Ta4TiRu7 (space group P3m1) by PET-OMat-S (machine-learned potential) (remark: doubtful: the cell and its end members may not have kept one structure) → mixing enthalpy with respect to P-3m1 Ti5Ru7 and P-3m1 Ta5Ru7 7.254 meV atom⁻¹
Ba2SnTe3 (space group C2/c), (001) surface, 18.1 Å film by WC (remark: doubtful: it includes the strain energy of another functional's geometry) → surface energy 0.40 J m-2
Cu3SbTe2Se2 (space group No. 5) by SG4 → D(E) averaged from about 0.4 eV below to about 0.4 eV above EF 0.398 states/eV per atom
Mn2VS4 (space group No. 12) by PBEsol+DMFT → calculated VBM–CBM gap 0.00 eV
Hf3Zr3CN3 (space group No. 1), titanium-for-zirconium substitution (TiZr) (next to 2 C and 4 N), 1/9 substitution by PBEsol (remark: doubtful: the cell may not be fully relaxed) → D(E) averaged from about 0.4 eV below to about 0.4 eV above EF 0.607 states/eV per atom
(101) Au5Ag4Zn surface (space group No. 123), d_slab = 11.4 Å by vdW-DF3-opt1 (remark: doubtful) → D(E) averaged from about 0.2 eV below to about 0.2 eV above EF 0.324 states/eV per atom
K2B2S7 (space group No. 2), neutral potassium vacancy (VK), 44-atom supercell, referenced to the pure elements by LDA (remark: doubtful: it includes the strain energy of another functional's geometry) → defect formation energy 3.84 eV
Sr6Au9Ag3Al10Cd2 (space group No. 1), middle dopant pair by PET-MAD-S 1.6 (machine-learned potential) (remark: doubtful) → binding energy Eb of the defect pair (negative for attraction) 0.056 eV
MgRhIn2 (space group Cmcm), (001) surface, 16.8 Å film by HSE06 (remark: doubtful: it includes the strain energy of another functional's geometry) → surface energy 1.04 J m-2
AgCu4 (space group No. 12) by PBEsol → D(E) averaged from about 0.4 eV below to about 0.4 eV above EF 0.283 states/eV per atom
TiMoSiC3 (space group P3m1), neutral C-on-Mo antisite (site 1 of 2), 48-atom cell, from the pure elements by r2SCAN → defect formation energy 1.55 eV
In5GaSe3S3 (space group No. 8), two-dimensional (2D) nanosheet, 2-layer by optPBE-vdW → CBM effective mass 0.19 m₀